First-principles data

As measured, O2Si (P3221) has a band gap of 9.0 eV (quartz, approximate). When low quartz (O₂Si) is calculated with RS-DDH, the calculated band gap Eg is 10.10 eV.
When Cu₂HfRh₂ScSi₄ (space group C222) is calculated with LDA, the DOS within ~0.4 eV of EF is 0.538 states/eV per atom.
We ran HSE12s on GaGe (space group P4/nmm) (remark: doubtful) and found that its mean Fermi speed is 12.27 10⁵ m/s.
We ran HSE06 on Ga₆InZn (space group P4/mmm) and found that its calculated band gap Eg is 0.00 eV.
When Mn₂Sb₂Sr (space group P3̄m1) (-2% biaxial strain in the (0001) plane) is calculated with r2SCAN (remark: not the ground state; doubtful: it relaxed to a cell whose proportions differ from the given one's by over 8%), the calculated band gap Eg is 0.00 eV.
When AgAlO₄Zn₂ (space group I4̄2m) is calculated with LDA, the volume per atom is 11.7 Å³/atom.
We ran rVV10 on GeMgO₃ (space group P2₁/m) and found that its hole effective mass (harmonic mean over directions) is 3.787 m_e, its polycrystalline shear modulus in the Voigt-Reuss-Hill approximation is 29.31 GPa, its Young's modulus E in the Hill approximation is 76.12 GPa and its Poisson's ratio (Voigt–Reuss–Hill average) is 0.298.
When GaRu₃ (space group Fm3̄m) (on the lattice of Fe3Ga) is calculated with HSE12s, the DOS within ~0.2 eV of EF is 0.993 states/eV per atom and the mean Fermi speed is 2.169 10⁵ m/s.
We ran PET-OMAD-S (machine-learned potential) on Al₄NP₃ (space group Amm2) (+0.75% biaxial strain in the (001) plane) and found that its total energy per atom referenced to zero strain is 0.808 meV atom⁻¹ and its average of the two in-plane principal stresses (tension taken as positive) is 0.990 GPa.
We ran PBEsol on InBN2 (space group P-4m2) and found that its electron band mass is 0.16 m_e.
We ran r2SCAN on Ag₂BeO₄Sn (space group I4̄) and found that its ρ_calc is 6.538 g/cm^3, its average nearest-neighbor distance is 1.869 Å, its cell length a is 5.052 Å, its lattice constant c is 8.109 Å and its average Sn-site bond length (4 nearest neighbors) is 1.961 Å.
We ran HSE06 on Al₃AsN₂ (space group Cm) and found that its DOS within ~0.4 eV of EF is 0.046 states/eV per atom.